## gaseous c-C2H4O, name: ethylene oxide
binary-encounter-Bethe (BEB) theory on G0W0 levels//ωB97X-D3(BJ) results
remark: not checked against measurements
peak position of the electron-impact ionization cross section: 83 eV

## gaseous SnH3(SiMe3), name: trihydrido(trimethylsilyl)tin
binary-encounter-Bethe (BEB) theory on G0W0 levels//ωB97X-D3(BJ) results
remark: not checked against measurements
peak position of the electron-impact ionization cross section: 63 eV

## gaseous NEt3, name: triethylamine
binary-encounter-Bethe (BEB) theory on G0W0 levels//ωB97X-D3(BJ) results
remark: not checked against measurements
peak position of the electron-impact ionization cross section: 74 eV

## gaseous Te(vinyl), name: vinyltellurium
binary-encounter-Bethe (BEB) theory on G0W0 levels//ωB97X-D3(BJ) results
remark: not checked against measurements
peak position of the electron-impact ionization cross section: 58 eV